Calculated properties

CsLaTe2 (R3m) was studied in MACE-MPA-0+D3(BJ) (machine-learned potential), where its formation energy equals -1.46 eV per atom. Fe$_2$RhV (I4/mmm, No. 139) was studied in LDA, where its density of states within about 0.2 eV of the Fermi level equals 1.187 states/eV per atom, its mean Fermi velocity equals 2.922 10⁵ m/s, its spin polarisation near the Fermi level equals -15.35 % and its largest spin moment on one atom equals 0.820 μB. Within r2SCAN+D3(BJ), ClBr (P21/c) is found to have a density of 3.111 g/cm³, a mean distance to the nearest neighbour of 2.179 Å, a lattice constant a of 8.471 Å, a lattice constant b of 3.930 Å, a lattice constant c of 7.398 Å and a β of the conventional cell of 90.28 °. HfPt$_5$ (Cmmm, No. 65) was studied in MS-B86bl, where its calculated band gap equals 0.00 eV. InO$_4$Ta (C2/m, No. 12) was studied in r2SCAN+D3(BJ), where its mean electronic relative permittivity equals 3.921 and its long-wavelength refractive index (mean over directions) equals 1.980. InPt2Te3 (P-3m1) was studied in HSE06, where its density of states within about 0.2 eV of the Fermi level equals 0.381 states/eV per atom. Within HSEsol, ordered Al$_{0.5}$Ga$_{0.5}$Pd (Cmcm, No. 63) is found to have a volume of 14.0 Å³ per atom. Within PET-OMAD-S+D3(BJ) (machine-learned potential), As$_2$BGa (P3m1, No. 156) (+2.4% biaxial strain in the (0001) plane, other dimensions held) is found to have an energy relative to the unstrained cell of 13.00 meV/atom and a mean in-plane stress, positive in tension of 4.597 GPa. Within LDA, Na2HgSiS2Se2 (Fmm2) is found to have a formation energy of -0.72 eV per atom. Y2Cu2Ga (Cmmm) was studied in r2SCAN, where its lowest optical phonon at the zone centre (negative if imaginary) equals 89.48 cm⁻¹. Within LAK, B$_2$Mn$_2$Rh (Cmmm, No. 65) is found to have a calculated band gap of 0.00 eV. Within PET-OMat-S (machine-learned potential), Sr4Sc4In3Ga (I4mm) (-2% uniaxial strain along [110]) is found to have a volume of 31.3 Å³ per atom.